r²SCAN and r²SCAN+rVV10 run on stannic selenide (space group R-3m, No. 166) finished: static dielectric constant = 15.1 [measured: SnSe2 (P-3m1): static permittivity 10 (along c, infrared reflectivity)]
r²SCAN+U and HSE06 run on BaMgVF6 (space group P-31c) finished: static dielectric constant = 6.5
r²SCAN and HSE06 run on cupric selenate (space group P21/m, No. 11) finished: static dielectric constant = 7.3
r²SCAN run on strontium fluoroapatite (space group P63/m, No. 176) finished: static dielectric constant = 9.2